With MACE-MPA-0 (machine-learned potential), we obtain for rhombohedral InLaNi2(11-20) surface (R-3m) (6.6 Å film) a surface energy σ of 1.0 J/m².